Q: What does RPBE give for diffusion of the Si vacancy along the (211) twin boundary in C11b WSi2 (remark: not checked against measurements)?
A: The E_seg relative to the same defect in bulk WSi2 (negative = bound) is -0.47 eV.